the aqueous cleavage of the Si-N bond of Si(OSiH3)3-NHSiH3 (a cluster model of silicon oxynitride) by acid hydrolysis with H3O⁺, 3 further explicit waters, etchant at 1 mol/L, associative path / ωB97M-V/C-PCM//B3LYP-D4 (remark: this method missed its lab check; ωB97M-V's Si-N barriers are far below those from measured etch rates) / ΔG‡(25 °C, largest rise from reactants or any earlier minimum): 54.4 kJ/mol / common logarithm of the transition-state theory (TST) rate per bond per second in 1 molar etchant at 25 °C: 3.3